Computed values

We ran r2SCAN+rVV10 on ZrTa2C3 in P-3m1 and found that its near-Fermi-level density of states (DOS, window half-width ≈ 0.4 eV) is 0.283 states/eV per atom.
When alpha-sodium aluminum dioxide in R3̄m is calculated with r2SCAN meta-GGA, the volume is 9.4 Å³ per atom.
When VHfB₂(110) in Pmn2₁ (8.2 Å thick) is calculated with PET-OMat-S (machine-learned potential), the surface energy σ is 2.97 J/m².
When alpha′-CoFe is calculated with DFT (PBE) (remark: doubtful), the near-Fermi-level density of states (DOS, window half-width ≈ 0.4 eV) is 0.686 states/eV per atom and the spin polarization around the Fermi energy is -56.48 %.
We ran DFT-LDA on a two-dimensional (2D) nanosheet of chromium thiobromide (CrSBr) in Pmmn (1-layer slab) and found that its formation energy from the elements is -0.95 eV per atom.
When a neutral Si antisite on the Sn site (SiSn) (site 2 of 2) in GeSi₂C₂Sn in P3m1 (supercell of 36 atoms) is calculated with r2SCAN meta-GGA, the near-Fermi-level density of states (DOS, window half-width ≈ 0.4 eV) is 0.101 states/eV per atom.
We ran DFT (PBE) on Al₂In₂S₅O(100) in C2 (9.1 Å thick) (remark: doubtful: it includes the strain energy of another functional's geometry) and found that its surface energy σ is 0.42 J/m².
When PtPdSTe in Pmm2 is calculated with AM05 (remark: doubtful), the near-Fermi-level density of states (DOS, window half-width ≈ 0.4 eV) is 0.208 states/eV per atom.